First-principles data

With r2SCANh, we obtain for TiCoCuSn (F-43m) (remark: doubtful) a calculated largest spacing between adjacent energy levels near the Fermi level of 0.494 eV and a calculated energy gap between occupied and unoccupied states of 0.494 eV.
With optB88-vdW, we obtain for an O dopant on a N site (ON) (next to 1 Ti and 3 W) in trigonal TiWN₂ (P3m1) (25% O) a density of states N(E) averaged over approximately EF ± 0.4 eV of 0.528 states/eV per atom.
With HSE06, we obtain for the (11-20) surface of SrNiCu2 (R3m) (6.2 Å film) a calculated bandgap of 0.00 eV.
With PBEsol, we obtain for orthorhombic Al₃InO₄ (Amm2) an enthalpy of formation of -2.17 eV/atom.
With HSE06, we obtain for a (10-11) film of BaFe2H6 (about 9 Å thick (on the ordered crystal's own axes)) a calculated bandgap of 0.00 eV.
With rVV10, we obtain for Heusler Co₂MnGa (Fm3̄m) a density of states N(E) averaged over approximately EF ± 0.4 eV of 0.686 states/eV per atom, a spin polarization near EF of 60.75 % and a max. atomic spin moment ms of 2.598 μB. Measurements on Co2MnGa (Fm-3m) find an ordered moment of 3 μB (L21, for Mn).
Calculations on orthorhombic CsRbAuP (Ama2) with r2SCAN yield a volume of 33.4 Å3/atom.
With HSE06+D3(BJ), we obtain for monoclinic CrTe₂I (C2/m) a net magnetization of 0.75 μ_B/atom.
Calculations on a Nb dopant on a Zr site (NbZr) in cubic Zr₃InC (Pm3̄m) (16.7% Nb) with HSE06 yield a density of states N(E) averaged over approximately EF ± 0.4 eV of 0.430 states/eV per atom.
With HSE06, we obtain for the (110) tetragonal Rh₄PdAl₅ surface (P4/mmm) (6.3 Å film) a density of states N(E) averaged over approximately EF ± 0.2 eV of 0.389 states/eV per atom.
Calculations on a Cl dopant on a C site (ClC) (site 1 of 2) in rhombohedral Ti₅C₄O (R3̄m) (1 in 16) with r2SCAN yield a unit-cell edge length a of 3.081 Å, a c of 37.76 Å, a mean distance between the dopant and its 6 nearest neighbours of 2.399 Å and a change in average atomic volume of 2.384 %.
With PBEsol, we obtain for a neutral Ca vacancy (VCa) (site 2 of 3) in tetragonal Ca₅Pd₄Au (P4/mmm) (40-atom cell, from the pure elements) a defect formation energy of 2.73 eV.
Calculations on a (100) thin film of SrCu₂As₂ (about 11 Å thick (on the ordered crystal's own axes), with Ag for the outermost Cu) with HISS yield a calculated bandgap of 0.00 eV.
With SCAN+rVV10, we obtain for a Rh dopant on an Ir site (RhIr) in cubic CrFe₄Ir (F4̄3m) (1 in 4) a density of states N(E) averaged over approximately EF ± 0.4 eV of 0.824 states/eV per atom, a spin polarization near EF of 21.45 %, a net μ_spin per cell of 60.38 μB and a max. atomic spin moment ms of 3.129 μB.
With BEEF-vdW, we obtain for a two-dimensional (2D) nanosheet of monoclinic Sb₂CrS₆ (C2/m) (2 layers) a work function Φ of 5.75 eV.
With r2SCAN+D3(BJ), we obtain for a W dopant on a Mg site (WMg) in zincblende MgSe (1 in 27) a net μ_spin per cell of 4 μB and a max. atomic spin moment ms of 2.507 μB.
With PBEsol, we obtain for a (010) thin film of CaAgGe₂ (about 8 Å thick (on the ordered crystal's own axes)) a work function Φ of 4.07 eV.
With WC, we obtain for the (110) tetragonal BaSr surface (I4₁/amd) (10.1 Å film) a surface energy γ of 0.59 J/m2.
With HISS, we obtain for the (101̄0) hexagonal Ca₃ZnAl₃Ge₂ surface (P6̄2m) (12.1 Å film) a density of states N(E) averaged over approximately EF ± 0.2 eV of 0.170 states/eV per atom.
With r2SCAN+SOC, we obtain for hexagonal LaScCu₄ (P6/mmm) a density of states N(E) averaged over approximately EF ± 0.4 eV of 0.658 states/eV per atom.
With rigid-ion Morse (force field), we obtain for monoclinic MgGe₂O₅ (C2/c) a volume of 11.4 Å3/atom.
Calculations on a neutral O vacancy (site 4 of 4) in KLuW2O8 (C2/c) (24-atom cell, from the pure elements) with HSE06 (remark: doubtful: it includes the strain energy of another functional's geometry) yield a defect formation energy of 5.55 eV.
With HSE06, we obtain for the (001) surface of Ca2CdO3 (Immm) (15.0 Å film) a calculated bandgap of 2.59 eV.
Calculations on the (110) surface of Pb4Se3Te (P4/mmm) (12.4 Å film) with PBEsol yield an ionization potential of 4.46 eV.
With r2SCAN, we obtain for neutral interstitial Ba (Baᵢ) in rhombohedral Ba₂Pt₆GaAs (R3̄m) (30-atom cell, from the pure elements) a defect formation energy of 1.51 eV.
With PBEsol, we obtain for a neutral Ag vacancy in AgCu2Cl4 (P-42m) (28-atom cell, from the pure elements) (remark: doubtful) a defect formation energy of 0.57 eV.
Calculations on the (101̄0) rhombohedral Ti₂Ni₃Cu₃ surface (R32) (7.8 Å film) with HISS yield a density of states N(E) averaged over approximately EF ± 0.2 eV of 0.386 states/eV per atom.
With HSE06+D3, we obtain for a sheet of InS (R-3m) (2 layers) an average nearest-neighbour interatomic distance of 2.518 Å, a z_max − z_min of the atomic positions of 13.43 Å and an average spacing between neighboring layers of 8.328 Å.
Calculations on a neutral Sc vacancy (VSc) (4-fold site) in monoclinic Sc₄BiS₂ (P2₁/m) (28-atom cell) with r2SCAN yield an average outward relaxation of the first-neighbor shell around the defect of 0.029 Å and a displacement d_max of the most displaced host atom of 0.095 Å.
With HSE06, we obtain for the (110) monoclinic CdSbO₂Cl surface (P2₁/m) (13.2 Å film) an ionization potential of 6.90 eV.
With HSE03, we obtain for the (100) tetragonal Ga₆Sn surface (P4/nbm) (8.6 Å film) (remark: doubtful) a density of states N(E) averaged over approximately EF ± 0.2 eV of 0.341 states/eV per atom.
Calculations on the (001) surface of IrIn2O6 (Pnnm) (8.7 Å film) with r2SCAN yield a surface energy γ of 1.50 J/m2.